First-principles data

Compound  System  Functional  Result
the intermediate in the aqueous oxidation of the Si-Ge bond of SiH(OH)2-GeH3 (a cluster model of SiGe) by ClO⁻  3 further explicit waters, etchant at 1 mol/L, multistep oxidation; at this point: adduct  B3LYP-D4/C-PCM  length of the Si–Ge bond to the leaving group 2.435 Å
the second intermediate in the aqueous cleavage of the Si-Ge bond of SiH(GeH3)2-GeH3 (a cluster model of SiGe) by OH⁻ with N(CH3)4⁺  3 further explicit waters, etchant at 1 mol/L, its parts already together, associative path; at this point: with the bond broken and a new group on the center  B3LYP-D4/C-PCM  length of the Si–Ge bond to the leaving group 4.334 Å; Si–O distance to the incoming group 1.664 Å; angle between the newly formed bond and the leaving-group bond 41 degrees
first transition state in aqueous cleavage of the Si-Ge bond of Si(GeH₃)₂(OH)-GeH₃ (cluster model of SiGe) by OH⁻ with N(CH₃)₄⁺  3 further explicit waters, etchant at 1 mol/L, its parts already together, associative path; at this point: Si-O forms  B3LYP-D4/C-PCM  length of the Si–Ge bond to the leaving group 2.393 Å; magnitude of the imaginary wavenumber 62 cm-1; d(Si–O) of the forming bond 2.603 Å; angle between the forming bond and the leaving-group bond 77 degrees
second reaction intermediate (IM2) in the aqueous-phase Si–Ge scission of the SiGe model cluster Si(OH)₂F-GeH₃ by HF  3 further explicit waters, etchant at 1 mol/L, associative path; at this point: with the bond broken and a new group on the center  B3LYP-D4/C-PCM  length of the Si–Ge bond to the leaving group 4.186 Å
first intermediate on the HF₂⁻ route, with NH₄⁺, for aqueous cleavage of the Si–Ge bond of Si(GeH₃)₂(OH)–GeH₃ (cluster model of SiGe)  3 further explicit waters, etchant at 1 mol/L, its parts already together, associative path; at this point: adduct  B3LYP-D4/C-PCM  length of the Si–Ge bond to the leaving group 2.583 Å; Si–F distance to the incoming group 1.795 Å; angle between the newly formed bond and the leaving-group bond 179 degrees